Task: estimate the r2SCAN+rVV10 result for the reaction Si-O + HBr → Si-Br + H-O of one molecule with one Si-O bond in CH2-bridged OSG (SiCOH) with CH2 at 25% of the bridging sites (modeled as Si32C16O48H32) (for one representative 1.62 Å Si–O bond, attacked Si coordinated by 4 O, leaving O by 2 Si, Si–O–Si angle 136°) (remark: this method missed its lab check on reaction energies; the glass is a bond-switching model; the attacked bond doesn't fully break).
Answer: product-state energy with the free molecule plus empty glass as the zero of energy (negative = more stable) 1.18 eV

Q: What does PBEsol ΔSCF on r2SCAN+rVV10 geometries give for a C atom (bonded to H and 2 C, and to Ru of the surface; one of 2 alike) of intact adsorbed CoCp2 on bare RuAl(110) (coverage 1.00 per nm²) (remark: not checked against measurements; partly dissociated, with a bond stretched by over 18%; at best metastable, as a reacted form is lower)?
A: The ΔE_B(C 1s) relative to C bound to 4 H in CH4(g), with the adsorbate-free work function φ added to the Fermi-referenced E_B is -1.96 eV.

Q: What does HSE06 (relaxed in HSE06) give for one added water molecule (whole or as two hydroxyls) in amorphous In-Zn oxide (In:Zn = 1:5) (Fermi level at the conduction band minimum, against water vapour) (remark: a learned potential made the glass; not checked against measurements, and a related check on crystals missed; without dispersion)?
A: The standard deviation over sites beside voids of the formation energy (charge 0, as two hydroxyls) is 0.58 eV and the standard deviation over sites beside voids of the formation energy (charge 0, as a whole molecule) is 0.64 eV.

Task: estimate the DFT-HSE06 result for a Si atom (bonded to 1 H at 1.59 Å, 2 Si at 2.33 to 2.34 Å and 1 Ge at 2.37 Å; bonded to the added H; 8.8 Å into the Si0.75Ge0.25 from the interface) at interstitial H (charge +1; 7.8 Å into the Si0.75Ge0.25 from the interface) in a stack of SiO2/Si0.75Ge0.25(110) strained to Si (remark: one small model of the interface).
Answer: IAO atomic charge of silicon in the electronic ground state 0.23 e

Q: What does collision-limit rate theory on PBE0-D3(BJ)//ωB97X-D3(BJ) give for the gas-phase ligand exchange ScBr3 + SiH3N(CH3)2 → Sc(N(CH3)2)Br2 + SiH3Br (remark: not checked against measurements; no saddle was found, and the real rate may be far lower; the pair may be trapped as a complex)?
A: The log10 of an upper limit on the rate constant (cm³ molecule⁻¹ s⁻¹) at 100 °C in the high-pressure limit is -15.0, the log10 of an upper limit on the rate constant (cm³ molecule⁻¹ s⁻¹) at 200 °C in the high-pressure limit is -13.8, the log10 of an upper limit on the rate constant (cm³ molecule⁻¹ s⁻¹) at 300 °C in the high-pressure limit is -13.1 and the log10 of an upper limit on the rate constant (cm³ molecule⁻¹ s⁻¹) at 400 °C in the high-pressure limit is -12.6.

Q: What does rev-vdW-DF2 give for the band of the twist of SiH2 bonded to C and Ge (mixed with the rock of CH3 bonded to Si; one mode per cell) at the reacting site after the step SiH3CH3(g) → SiH2CH3* + H* (at the two atoms of one dimer (bare Si and bare Ge)) on clean Si(001)-2×1 (2.4 nm² cell) (remark: not checked against measurements; the product may have lower forms)?
A: The absolute IR intensity A per cell (E-field perpendicular to the surface) is 0.0 km/mol.

Q: What does PBE0-D3(BJ) give for gaseous SeHBr?
A: The molecular dipole moment is 1.11 D, the energy of the highest occupied molecular orbital is -6.94 eV, the calculated HOMO–LUMO gap is 4.32 eV, the zero-point vibrational energy is 20.9 kJ/mol, the standard molar entropy at 298 K is 275 J/(mol K) and the ω of the strongest IR band (harmonic) is 314 1/cm.

Q: What does DFT-HSE06 give for lithium at the indium position in ZnInGaO4 [R3m, No. 160] (ordered cell, defect charge -2) (remark: rough, as an atom is too loosely held to be harmonic)?
A: The smallest eigenvalue of the on-site force-constant matrix of Li is 1.3 eV/Å², the on-site force constant of Li along the intermediate principal axis is 2.0 eV/Å² and the on-site spring constant k_max of lithium in the direction of greatest stiffness is 2.0 eV/Å².